Task: estimate the DFT-r2SCAN result for YNiIr4 intermetallic (P6/mmm).
Answer: average volume per atom 16.4 Å³/atom

Q: What does DFT-r2SCAN give for Cu2LiPS4 (Pc)?
A: The average volume per atom is 17.7 Å³/atom.